Calculated properties

compound; case; functional; remark; result
clean molybdenum (110) surface; "reaction Mo(C6H6)2 → C12H11Mo* + H* (by C-H scission) at a full inhibitor layer of bis(dimethylamino)dimethylsilane (bound by SiMe2(NMe2)2 → SiC6H17N2* + ½ H2; 2.0 per nm²), in-plane cell area 1.54 nm²"; r2SCAN+rVV10; "not checked against measurements; a structure isn't fully relaxed; the inhibitors move aside, over an unknown barrier"; reaction energy (from the separated reactants to the adsorbed products) 0.43 eV
amorphous Si3N4 film surface with NH2 and NH site densities of 4.3 and 4.3 nm⁻², respectively; reaction phenol → OPh* + H* (by O-H scission, opening one of the surface's Si-N bonds), in-plane cell area 1.16 nm²; r2SCAN+rVV10; "its edge-sharing tetrahedra may be unusually reactive; one patch of a glass that a learned potential made; the slab has a lower form"; "length of the new H-N bond in the product 1.01 Å; length of the new O-Si bond in the product 1.69 Å"
low-density non-crystalline InGaZnO4 (mass density 4.75 g/cm³); "H atom (neighbours Ga at 1.82 Å (which has 3 O); nearest O at 2.50 and 2.68 Å; H at 0.884 Å) at an O vacancy holding two H (charge +1; as H2; the missing O was bonded to 2 In, 1 Ga and 1 Zn; nearest metals Zn at 2.2 Å, Ga at 2.3 Å, In at 2.6 Å, In at 2.6 Å and Ga at 3.2 Å)"; LAK on r2SCAN geometries; "a learned potential made the glass; this form is never the stable one in HSE06"; net s spin on the atom (in its PAW sphere) 0.015 electrons
reaction SiCl2OH* → SiCl2* + OH* on Mo/Si-terminated tetragonal MoSi2(110); -; RPBE//rev-vdW-DF2; not checked against measurements; reaction energy (each species adsorbed separately) 0.35 eV
gas-phase reaction Cu(hfac)2(thf) → Cu(hfac)2 + THF; hfac: hexafluoroacetylacetonato, thf: tetrahydrofuran; ωB97M(2)//PBE0-D3(BJ); this method missed its lab check; bond dissociation enthalpy at 298 K 64.3 kJ/mol
amorphous In-Ga-Zn oxide (In:Ga:Zn = 2:1:1); O atom (neighbours Ga at 1.80 Å (which has 4 O), Zn at 1.88 Å (4 O), In at 2.17 Å (6 O)), defect-free, quenched sample 3, 1 eV broadening, energy scale calibrated to ZnO's measured peak; r2SCAN with a full core hole; "such values missed their lab check; a learned potential made the glass"; "onset of the O K-edge absorption (where the cross-section reaches 0.25 Mb) 531.84 eV; centroid of the O K-edge absorption (over 528 to 548 eV) 538.82 eV; peak energy of the O K-edge absorption (1st of 3 peaks) 533.3 eV; peak energy of the O K-edge absorption (2nd of 3 peaks) 535.7 eV; peak energy of the O K-edge absorption (3rd of 3 peaks) 537.4 eV"
uncovered monoclinic ZrO2 (-111); reaction Zr(HCOO)4* + 4 H* (on O) → Zr vacancy holding 4 H + Zr(HCOO)4(g) at a top Zr atom (originally bonded to 6 O), 1.33 nm² slab cell; ωB97M-V//r2SCAN+rVV10; "not checked against measurements; a state may be metastable"; desorption energy of the etch product 6.31 eV
theta-copper dialuminide; Ag substitutional on Cu (Ag_Cu); r2SCAN; not checked against measurements; "relaxation volume 9.0 Å³; slope of the formation energy with tensile biaxial strain in the (001) plane -64 meV/%; slope of the formation energy with tensile strain under uniaxial stress along [100] -20 meV/%"